First-principles data

* AlN (aluminium nitride), nearest-neighbor B_Al–B_Al pair, charge +1, spin 1/2, about C1 symmetry, nucleus: N with 4 Al at 1.87 to 1.90 Å, 2.92 Å from the atom with the most spin: HSE principal component of A(¹⁴N) with the smallest absolute value 0.41 MHz, ¹⁴N principal hyperfine coupling constant (middle by magnitude) 0.41 MHz, principal ¹⁴N hyperfine coupling constant of largest magnitude 5.13 MHz, core spin-polarisation contribution to the ¹⁴N Fermi contact term -1.39 MHz